DFT results

triclinic Lu6In2S11O [P1, triclinic] was studied in r2SCAN meta-GGA, where its density equals 5.980 g/cm^3, its nearest-neighbor distance averaged over all atoms equals 2.527 Å, its cell parameter a equals 7.672 Å, its lattice constant b equals 7.711 Å, its lattice parameter c equals 7.736 Å and its mean O–neighbor distance (4 nearest neighbors) equals 2.348 Å.

Within HSE06 hybrid DFT, monoclinic Sc2In2Al2GaN7 [Cm, monoclinic] is found to have a density of 6.031 g/cm^3, a nearest-neighbor distance averaged over all atoms of 2.085 Å, a cell parameter a of 9.848 Å, a lattice constant b of 4.446 Å, a lattice parameter c of 6.879 Å and a conventional unit-cell parameter β of 98.25 °.

monoclinic VSn2TaTe5Se3 [Pm, monoclinic] was studied in r²SCAN+D3(BJ), where its density equals 6.646 g/cm^3, its nearest-neighbor distance averaged over all atoms equals 2.666 Å, its cell parameter a equals 7.076 Å, its lattice constant b equals 3.714 Å, its lattice parameter c equals 12.78 Å and its conventional unit-cell parameter β equals 90.08 °.

Zn3CdHg2S6 [P1] was studied in HSE06 hybrid DFT, where its density equals 5.506 g/cm^3, its nearest-neighbor distance averaged over all atoms equals 2.400 Å, its cell parameter a equals 6.542 Å, its lattice constant b equals 6.927 Å, its lattice parameter c equals 6.931 Å and its mean Cd–neighbor distance (4 nearest neighbors) equals 2.531 Å.

triclinic Ca4PdPt3In2 [P1, triclinic] was studied in r2SCAN meta-GGA, where its density equals 7.915 g/cm^3, its nearest-neighbor distance averaged over all atoms equals 2.811 Å, its cell parameter a equals 5.693 Å, its lattice constant b equals 5.803 Å, its lattice parameter c equals 8.143 Å and its mean Pt–neighbor distance (10 nearest neighbors) equals 2.994 Å.

Within HSE06 hybrid DFT, Ba3CaTe4 [Cmmm] is found to have a density of 4.891 g/cm^3, a nearest-neighbor distance averaged over all atoms of 3.388 Å, a cell parameter a of 9.741 Å, a lattice constant b of 13.77 Å, a lattice parameter c of 4.871 Å and a mean Te–neighbor distance (6 nearest neighbors) of 3.446 Å.

Within r2SCAN meta-GGA, orthorhombic Y2Ga6As3N5 [Amm2, orthorhombic] is found to have a density of 5.679 g/cm^3, a nearest-neighbor distance averaged over all atoms of 2.117 Å, a cell parameter a of 7.877 Å, a lattice constant b of 6.990 Å, a lattice parameter c of 9.463 Å and a mean N–neighbor distance (3 nearest neighbors) of 1.999 Å.

triclinic Cu4TeSeS2 [P1, triclinic] was studied in GGA-PBEsol, where its density equals 5.883 g/cm^3, its nearest-neighbor distance averaged over all atoms equals 2.281 Å, its cell parameter a equals 5.261 Å, its lattice constant b equals 7.667 Å, its lattice parameter c equals 8.650 Å and its mean Te–neighbor distance (4 nearest neighbors) equals 2.555 Å.

monoclinic Co3SiGe3 [Cm, monoclinic] was studied in r2SCAN meta-GGA, where its density equals 7.474 g/cm^3, its nearest-neighbor distance averaged over all atoms equals 2.338 Å, its cell parameter a equals 11.07 Å, its lattice constant b equals 3.679 Å, its lattice parameter c equals 4.722 Å and its conventional unit-cell parameter β equals 102.4 °.

Fe7Co [Fm-3m] was studied in GGA-PBEsol (remark: doubtful), where its density equals 9.306 g/cm^3, its nearest-neighbor distance averaged over all atoms equals 2.421 Å, its cell parameter a equals 6.847 Å, its mean Fe–neighbor distance (12 nearest neighbors) equals 2.421 Å and its mean Co–neighbor distance (12 nearest neighbors) equals 2.421 Å.

tetragonal Hf2Pt12AlGa [I4/mmm, tetragonal] was studied in r2SCAN meta-GGA, where its density equals 18.75 g/cm^3, its nearest-neighbor distance averaged over all atoms equals 2.777 Å, its cell parameter a equals 5.610 Å, its lattice parameter c equals 15.73 Å, its mean Ga–neighbor distance (12 nearest neighbors) equals 2.785 Å and its mean Al–neighbor distance (12 nearest neighbors) equals 2.779 Å.

orthorhombic TaWMo4RuIr [Pmm2, orthorhombic] was studied in r2SCAN meta-GGA, where its density equals 13.87 g/cm^3, its nearest-neighbor distance averaged over all atoms equals 2.559 Å, its cell parameter a equals 4.974 Å, its lattice constant b equals 4.977 Å, its lattice parameter c equals 5.039 Å and its mean W–neighbor distance (14 nearest neighbors) equals 2.899 Å.